Q: What does PBEsol give for the Ti-Nb-Ga compound Ti2NbGa (space group Fm-3m, no. 225)?
A: The Debye temperature derived from elastic moduli is 394.9 K.

Q: What does r2SCAN give for silicon dioxide (space group C2221, no. 20)?
A: The Debye temperature derived from elastic moduli is 463.1 K.
In experiments on SiO2 (amorphous), the Debye temperature is 492 K (low-temperature limit).

Q: What does PET-OMat-S+D3(BJ) (machine-learned potential) give for NaLi2H3I2ClBr3 (space group P1)?
A: The Debye temperature derived from elastic moduli is 128.2 K.

Q: What does PBEsol give for La6SbAs3Se2 (space group C2)?
A: The Debye temperature derived from elastic moduli is 269.3 K.

Task: estimate the EAM (force field) result for the Al-Pb compound Al3Pb (space group Pm-3m, no. 221).
Answer: Debye temperature derived from elastic moduli 139.5 K

Task: estimate the PET-OMAD-S (machine-learned potential) result for titania(B).
Answer: Debye temperature derived from elastic moduli 596.1 K
Experimentally, TiO2 (phase not stated) has a Debye temperature of 778 K (calorimetric).

Q: What does PBEsol give for LiCd2AlSe4 (space group I-4)?
A: The Debye temperature derived from elastic moduli is 212.8 K.

Task: estimate the PBEsol result for KGeP (space group P63mc, no. 186).
Answer: Debye temperature derived from elastic moduli 325.2 K

Q: What does PBEsol give for the Mg-Hf-Zr-Ag compound MgHfZrAg (space group P4mm, no. 99)?
A: The Debye temperature derived from elastic moduli is 269.9 K.

Q: What does PET-MAD-S 1.6 (machine-learned potential) give for Al2Ga2PN3 (space group Pmm2, no. 25)?
A: The Debye temperature derived from elastic moduli is 646.9 K.

Task: estimate the HSE06 result for the rubidium mercury phosphide Rb4HgP2 (space group R-3m, no. 166).
Answer: Debye temperature derived from elastic moduli 140.5 K

Q: What does PBEsol give for CdBeSeTe (space group I212121, no. 24)?
A: The Debye temperature derived from elastic moduli is 246.6 K.

Task: estimate the PBEsol result for Cs2Mg2CuAgSe4 (space group C2/m).
Answer: Debye temperature derived from elastic moduli 162.8 K

Q: What does PBEsol give for the barium magnesium oxide BaMgO2 (space group P4/mmm, no. 123)?
A: The Debye temperature derived from elastic moduli is 413.8 K.

Q: What does PBEsol give for ordered ZnS0.8Se0.2 (space group R3m, no. 160)?
A: The Debye temperature derived from elastic moduli is 335.9 K.

Task: estimate the PBEsol result for ordered Sc0.25In0.5Al0.25N (space group Cmmm, no. 65).
Answer: Debye temperature derived from elastic moduli 621.2 K

Q: What does MACE-MPA-0 (machine-learned potential) give for the Mo-Ru-Ni compound Mo2RuNi (space group Cmmm, no. 65)?
A: The Debye temperature derived from elastic moduli is 412.9 K.

Task: estimate the PBEsol result for ordered ZnS0.2Se0.6Te0.2 (space group R3m, no. 160).
Answer: Debye temperature derived from elastic moduli 272.5 K

Q: What does PBEsol give for the yttrium platinum telluride Y2PtTe (space group R3m, no. 160)?
A: The Debye temperature derived from elastic moduli is 230.1 K.

Task: estimate the PBEsol result for Mg2AgGaTe4 (space group I-42m).
Answer: Debye temperature derived from elastic moduli 178.5 K

Q: What does vdW-DF2 give for Sr3Li3P2Sb (space group P-62m, no. 189)?
A: The Debye temperature derived from elastic moduli is 304.6 K.

Q: What does HSE12s give for the Ta-Pt compound Ta5Pt (space group Cmmm, no. 65)?
A: The Debye temperature derived from elastic moduli is 257.8 K.

Q: What does PBEsol give for the copper aluminum tin sulfide CuAlSnS4 (space group I-4, no. 82)?
A: The Debye temperature derived from elastic moduli is 306.3 K.

Q: What does PET-OMat-S (machine-learned potential) give for the indium chromium nitride In2CrN3 (space group C2/m, no. 12)?
A: The Debye temperature derived from elastic moduli is 513.7 K.